First-principles data

Q: What does LAK on r2SCAN geometries give for an O atom (bonded to 4 In at 2.18 to 2.36 Å) in amorphous 10:1:1 indium-gallium-zinc oxide (defect-free quenched configuration #2) (remark: such values missed their lab check; a learned potential made the glass)?
A: The ¹⁷O quadrupolar coupling constant C_Q is -2.23 MHz.

Task: estimate the ωB97M(2)//PBE0-D3(BJ) result for the gas-phase reaction BiPh3 + HF → BiPh2F + C6H6 (remark: not checked against measurements; the barrier from the reactants' complex may be much higher).
Answer: apparent enthalpy barrier of the single step at 298 K, relative to infinitely separated reactants 75.9 kJ/mol

Q: What does scalar-relativistic ωB97M-V give for an isolated pair of neutral Mg and Cr atoms (lowest electronic state found, relative to the separate atoms) (remark: not checked against measurements)?
A: The interatomic potential energy U(r) at r = 0.15 Å is 9997.7 eV, the interatomic potential energy U(r) at r = 0.2 Å is 5702.6 eV, the interatomic potential energy U(r) at r = 0.25 Å is 3590.6 eV, the interatomic potential energy U(r) at r = 0.3 Å is 2444.5 eV, the interatomic potential energy U(r) at r = 0.35 Å is 1685.9 eV and the interatomic potential energy U(r) at r = 0.4 Å is 1168.9 eV.

Task: estimate the unimolecular rate theory on r2SCAN-D4//PBE0-D3(BJ) result for gaseous Al(CH3CH(CH2)CH3)Br2 (10 Pa in N2 diluent (100 Pa)) (remark: the same calculation in ωB97M-V missed its lab check on main-group rates).
Answer: log10 of the total unimolecular decomposition rate constant in s⁻¹ at 100 °C, one-step channels -1.9, log10 of the total unimolecular decomposition rate constant in s⁻¹ at 200 °C, one-step channels 1.1, log10 of the total unimolecular decomposition rate constant in s⁻¹ at 300 °C, one-step channels 3.1, log10 of the total unimolecular decomposition rate constant in s⁻¹ at 400 °C, one-step channels 4.6 and temperature for a total one-step unimolecular decomposition rate of 0.01 s⁻¹ 95 °C